DFT results

At the the study of adsorption in BEEF-vdW (on RPBE's structures) level, the (103) surface of Ti₃Ga₂Al intermetallic [P4/mmm] (slab: large) shows a spread of the adsorption energy of H over BEEF-vdW's ensemble of 0.07 eV, a spread of the adsorption energy of N over BEEF-vdW's ensemble of 0.30 eV and a spread of the adsorption energy of H less that of N over BEEF-vdW's ensemble of 0.26 eV.
According to the study of adsorption in BEEF-vdW (on RPBE's structures), the (010) surface of lithium iron vanadium oxide LiFeVO₄ [Pnma] has a spread of the adsorption energy of H over BEEF-vdW's ensemble of 0.12 eV.
According to the study of adsorption in BEEF-vdW (on RPBE's structures), the (102) surface of Cu3AsTe4 [I-42m] (slab: large) has a spread of the adsorption energy of H over BEEF-vdW's ensemble of 0.08 eV, a spread of the adsorption energy of CO over BEEF-vdW's ensemble of 0.14 eV and a spread of the adsorption energy of H less that of CO over BEEF-vdW's ensemble of 0.15 eV.
According to the study of adsorption in BEEF-vdW (on RPBE's structures), the (114) surface of MgPd₂Sn intermetallic [I4/mmm] (slab: large) has a spread of the adsorption energy of H over BEEF-vdW's ensemble of 0.08 eV, a spread of the adsorption energy of CO over BEEF-vdW's ensemble of 0.11 eV and a spread of the adsorption energy of H less that of CO over BEEF-vdW's ensemble of 0.07 eV.